formula & space group & case & theory & remark & result \\
\hline
ScIn$_{2}$ & Cmmm, orthorhombic & (131) surface plane & RPBE & on (131), next to Sc & activation barrier E$_{a}$ for dissociating gaseous H$_{2}$ on the surface, calculated with the RPBE functional 0.22 eV; RPBE activation energy for H$_{2}$* dissociation 0.35 eV; H$_{2}$ dissociation TS energy (RPBE) 0.22 eV \\
BaCdPF & P4/nmm & - & a search for surface states (r2SCAN+rVV10) & - & calculated intrusion of empty surface bands into the bulk gap 0.00 eV; calculated extent of occupied surface states into the band gap 0.15 eV; calculated total in-gap energy width of surface states 0.15 eV \\
TeOF$_{2}$ & P2$_{1}$, monoclinic & - & r2SCAN+rVV10 & - & formation energy -1.9 eV per atom \\
CaAg & Cmcm, orthorhombic & (010) surface plane & RPBE & - & E$_{ads}$(N) from RPBE 0.20 eV \\
Pd$_{13}$S$_{2}$ & P-1, triclinic & - & r2SCAN & - & formation energy -0.1 eV per atom \\
Sc$_{11}$InAl$_{12}$N$_{24}$ & Pm, monoclinic & - & HSE06 & - & formation energy -1.5 eV per atom \\
CaCd2As2 & P-3m1 & (20-21) surface & r2SCAN & - & E$_{surf}$ 0.6 J/m^2 \\
Na2PdSe2 & Cmc21 & - & HSE06+D3 & - & magnetic moment 0.0 Bohr magnetons per atom \\
Na$_{5}$YO$_{4}$ & Immm, orthorhombic & - & r2SCAN & - & formation energy -2.0 eV per atom \\
CaCu$_{6}$O$_{8}$ & Fm-3m, cubic & point defect $\mathrm{P_{i}}$ & r2SCAN & for that concentration alone, with the framework broken & single-atom phosphorus binding energy in the host 4.40 eV \\
rock salt HfC & - & - & r2SCAN & - & cell volume per atom 12 Å3/atom \\
MgZn3Se4 & P-43m & - & a fit to the RPA's screening (on r2SCAN's bands) & - & screening parameter 1.19 Å⁻¹ \\